Simulation summary

K2RaSnPo4 (I-42m)
functional: r²SCAN+rVV10 shifted to the HSE06 gap
long-wavelength refractive index: 2.80
electronic contribution to the dielectric constant: 7.86
n at 589 nm: 4.27
optical anisotropy Δn in the long-wavelength limit: 0.029
double refraction for 589 nm light: 0.632
direct absorption onset at α = 1 μm⁻¹: 1.66 eV

ordered KTe0.5S1.5 (P2_1/c)
functional: r²SCAN+rVV10 shifted to the HSE06 gap
long-wavelength refractive index: 2.07
electronic contribution to the dielectric constant: 4.27
n at 589 nm: 2.18
optical anisotropy Δn in the long-wavelength limit: 0.149
double refraction for 589 nm light: 0.179
Abbe number (νd): 11

Cs3NbCl7 (P4/mbm)
functional: r²SCAN+rVV10 shifted to the HSE06 gap
long-wavelength refractive index: 1.76
electronic contribution to the dielectric constant: 3.09
n at 589 nm: 1.80
optical anisotropy Δn in the long-wavelength limit: 0.017
double refraction for 589 nm light: 0.018
direct absorption onset at α = 1 μm⁻¹: 3.54 eV

C8H12Br4Se (P-1)
functional: r²SCAN+rVV10 shifted to the HSE06 gap
long-wavelength refractive index: 2.01
electronic contribution to the dielectric constant: 4.05
n at 589 nm: 2.13
optical anisotropy Δn in the long-wavelength limit: 0.550
double refraction for 589 nm light: 0.762
direct absorption onset at α = 1 μm⁻¹: 3.45 eV

CaGaF5 (C2/c)
functional: r²SCAN shifted to the HSE06 gap
long-wavelength refractive index: 1.41
electronic contribution to the dielectric constant: 1.99
n at 589 nm: 1.42
optical anisotropy Δn in the long-wavelength limit: 0.007
double refraction for 589 nm light: 0.007
Abbe number (νd): 100

YAuOSe (P2_1)
functional: r²SCAN shifted to the HSE06 gap
long-wavelength refractive index: 2.44
electronic contribution to the dielectric constant: 5.93
n at 589 nm: 2.61
optical anisotropy Δn in the long-wavelength limit: 0.011
double refraction for 589 nm light: 0.072
Abbe number (νd): 9.7

Ca2YRuO6 (P2_1/c)
functional: r²SCAN shifted to the HSE06 gap
long-wavelength refractive index: 2.21
electronic contribution to the dielectric constant: 4.90
n at 589 nm: 2.35
optical anisotropy Δn in the long-wavelength limit: 0.047
double refraction for 589 nm light: 0.075
direct absorption onset at α = 1 μm⁻¹: 2.92 eV

MgNi(TeO3)2 (C2/c)
functional: r²SCAN+U shifted to the HSE06 gap
long-wavelength refractive index: 2.15
electronic contribution to the dielectric constant: 4.63
n at 589 nm: 2.22
optical anisotropy Δn in the long-wavelength limit: 0.126
double refraction for 589 nm light: 0.140
Abbe number (νd): 22

Na2TlPuCl8 (P2/m)
functional: r²SCAN+rVV10 shifted to the HSE06 gap
long-wavelength refractive index: 1.79
electronic contribution to the dielectric constant: 3.19
n at 589 nm: 1.87
optical anisotropy Δn in the long-wavelength limit: 0.106
double refraction for 589 nm light: 0.186
direct absorption onset at α = 1 μm⁻¹: 2.25 eV

RbCeTa2O7 (P4/mmm)
functional: r²SCAN+U shifted to the HSE06 gap
long-wavelength refractive index: 1.92
electronic contribution to the dielectric constant: 3.69
n at 589 nm: 1.96
optical anisotropy Δn in the long-wavelength limit: 0.050
double refraction for 589 nm light: 0.051
Abbe number (νd): 35

SrAl2(P2O7)2 (P-1)
functional: r²SCAN shifted to the HSE06 gap
long-wavelength refractive index: 1.62
electronic contribution to the dielectric constant: 2.61
n at 589 nm: 1.63
optical anisotropy Δn in the long-wavelength limit: 0.015
double refraction for 589 nm light: 0.015
Abbe number (νd): 90

KBiHgBr6 (P312)
functional: r²SCAN+rVV10 shifted to the HSE06 gap
long-wavelength refractive index: 2.02
electronic contribution to the dielectric constant: 4.09
n at 589 nm: 2.11
optical anisotropy Δn in the long-wavelength limit: 0.028
double refraction for 589 nm light: 0.034
Abbe number (νd): 16